Simulation summary

LDA run on VWPd2 (space group Cmmm) finished: formation energy = -0.1 eV/atom
SevenNet-l3i5 (machine-learned potential) run on Zn3MgTe3Se (space group Amm2) finished: formation energy = -0.6 eV/atom
PET-OMat-S (machine-learned potential) run on HfAl2N (space group Immm) finished: formation energy = -0.6 eV/atom
vdW-DF-C09 run on K2MgCdP2 (space group P-4m2) finished: formation energy = -0.6 eV/atom
GGA-PBEsol run on MgHg6S2Se5 (space group R3m) finished: formation energy = -0.3 eV/atom
GGA-PBEsol run on In2C3N6 (space group R32) finished: formation energy = 0.1 eV/atom
r²SCAN+SOC run on AuLaTe (space group P4/nmm) (remark: doubtful: it includes the strain energy of another functional's geometry) finished: formation energy = -1.3 eV/atom
GGA-PBEsol run on MgAu2Sn (space group P4/mmm) finished: formation energy = -0.3 eV/atom
r²SCAN+D3(BJ) run on barium metatantalate (space group C2/m) (remark: doubtful: it includes the strain energy of another functional's geometry) finished: formation energy = -3.2 eV/atom
SCAN run on TiSn3S6Se2 (space group R-3m) (remark: doubtful: it includes the strain energy of another functional's geometry) finished: formation energy = -0.6 eV/atom
GGA-PBEsol run on Sn2PdLaSi (space group I4mm) finished: formation energy = -0.7 eV/atom
LDA run on La4C4SO3 (space group Cm) (remark: doubtful: it includes the strain energy of another functional's geometry) finished: formation energy = -1.7 eV/atom
PET-OMAD-S (machine-learned potential) run on tantalum monosulfide (space group P-6m2) finished: formation energy = -0.9 eV/atom
r²SCAN run on Al2Ga2BP5 (space group R3m) finished: formation energy = -0.4 eV/atom
RPA@r²SCAN run on BiYO2S (space group P3m1) finished: formation energy = -2.3 eV/atom
mBEEF run on Pt2Zr3HfN2 (space group P3m1) finished: formation energy = -1.3 eV/atom
r²SCAN+D3(BJ) run on HfSc2BaO6 (space group R3) finished: formation energy = -3.7 eV/atom
LAK run on IrCoLaGe2 (space group I-4m2) finished: formation energy = -0.6 eV/atom
r²SCAN run on MgZnS2 (space group R-3m) finished: formation energy = -1.0 eV/atom
RPA@PBEsol run on InCoNiSc (space group F-43m) (remark: doubtful: it includes the strain energy of another functional's geometry) finished: formation energy = -0.3 eV/atom
optB88-vdW run on Cu5Cr (space group Cmmm) (remark: not the ground state; doubtful: it includes the strain energy of another functional's geometry) finished: formation energy = 0.1 eV/atom
PET-OMat-S (machine-learned potential) run on In3P2As (space group P-4m2) finished: formation energy = -0.2 eV/atom
r²SCAN run on AlGa2InP4 (space group C2/m) finished: formation energy = -0.1 eV/atom
OFR2 run on AlZr3C (space group Pm-3m) finished: formation energy = -0.6 eV/atom